Compound  Symmetry  Functional  Remark  Result
AgMnSbO₄F₂  No. 14  r2SCAN+U  -  computed VBM–CBM gap 1.1 eV
PbFe4TeO9  Pmc21  DFT-r2SCAN  -  computed VBM–CBM gap 1.6 eV
Ti3Ag2Ge3  P21/m  DFT-r2SCAN  -  volume 16 Å3/atom
NaMo2O4  C2/c  r2SCAN+U  not an altermagnet, but too close in energy to one to be ranked  spin polarisation of the current along its most favourable direction 0.00 %; maximal altermagnetic spin-splitting energy 0.00 eV; average altermagnetic spin splitting 0.000 eV